r²SCAN gives a recoiling O atom in Al2O3 (corundum structure, bonded to 4 Al, 190-atom cell at 0 K, kicked about 3° off [0001], 49° from pointing at a bonded neighbour, on a line that passes 0.3 Å from the O atom 4.3 Å ahead, one trajectory after a recoil of 35.7 eV) (remark: not checked against measurements) an excess energy of the relaxed damaged cell over the undamaged cell of 11.46 eV.